(11-20)-oriented rhombohedral perovskite GaLaO3 surface, 5.5 Å slab
functional: PBEsol
mean NN distance: 1.999 Å
film thickness (nucleus to nucleus): 4.675 Å
shortest interatomic distance d_min: 1.864 Å